Calculated properties

Crystal & Space group & System & Method & Specific surface energy [J/m2] \\
\hline
In5Rh2Sc4(1 0 0) & P2/m, monoclinic & - & r²SCAN & 1.05 \\
NbMnLaSrO6(0 1 0) & Pc, monoclinic & - & r²SCAN & 1.04 \\
W19La2O57(0 1 1) & P-1, triclinic & - & r²SCAN & 1.04 \\
InCuGeS4(1 0 0) & I-4, tetragonal & - & r²SCAN & 0.47 \\
CsMo3Cl7 & P-31c & (2-1-11) surface & r2SCAN+U+rVV10 & 0.24 \\
SnInAgS4(1 2 1) & Imma, orthorhombic & - & r2SCAN+rVV10 & 0.59 \\
Sr2Li3Ge5(2 1 1) & Ibam, orthorhombic & - & r²SCAN & 0.63 \\
Bi3ZnPd12(1 1 4) & P4/mmm, tetragonal & - & r²SCAN & 1.07 \\
Fe2ThSiC(1 1 1) & Cmcm, orthorhombic & NM calculation & GGA-PBEsol & 2.31 \\
beta-V2O5(0 0 1) & - & - & r2SCAN+rVV10 & 0.20 \\
Ca5Ge2N6(1 1 2) & C2/c, monoclinic & - & r2SCAN+rVV10 & 1.28 \\
rock-salt AgF & Fm-3m & (100) surface & r²SCAN & 0.35 \\
CuIrSc(2 1 1) & Imma, orthorhombic & - & r²SCAN & 1.82 \\
Mg15SnTe8S8 & C2 & (22-1) surface & r²SCAN & 0.44 \\
Ti3O(11-26) & P312, trigonal & - & r²SCAN & 2.20 \\
In2Mg4N(1 1 2) & I41/amd, tetragonal & - & r²SCAN & 0.87 \\
LaPd2In2 & P21/m & (013) surface & r²SCAN & 1.02 \\
GaTiTaO6 & P42nm & (110) surface & r²SCAN & 0.83 \\
PtPb2 & I4/mcm & (110) surface & r2SCAN+rVV10 & 0.61 \\
Mo2TaTi2(0 0 1) & I4/mmm, tetragonal & - & r²SCAN & 1.52 \\
Nb13Ti3(3 2 1) & Pm-3m, cubic & - & r²SCAN & 2.33 \\
FeB-type PtY(1 0 2) & - & - & r2SCAN+rVV10 & 1.50 \\
MnLi2SiS4(1 1 2) & I-4, tetragonal & - & r²SCAN & 0.66 \\
CsAsSe2(0 1 0) & P21/c, monoclinic & - & r2SCAN+rVV10 & 0.21 \\
Fe6Ge2B(11-20) & P-62m, hexagonal & - & r²SCAN & 1.82 \\
MoHfP(20-21) & P-62m, hexagonal & - & r²SCAN & 2.44 \\
GaMnF5(1 1 -2) & C2/c, monoclinic & - & r²SCAN & 0.43 \\
PtCuSbS2(0 1 0) & Cmc21, orthorhombic & - & r²SCAN & 0.47 \\
SbAsO4(0 0 1) & P21/m, monoclinic & - & r2SCAN+rVV10 & 0.26 \\
ScKSe4(2 1 0) & P4/nbm, tetragonal & - & r2SCAN+rVV10 & 0.54 \\
inverse spinel Ga2MgO4(1 1 0) & Imma, orthorhombic & - & r²SCAN & 1.60 \\
Ni3MgC(1 1 0) & Pm-3m, cubic & - & r²SCAN & 2.08 \\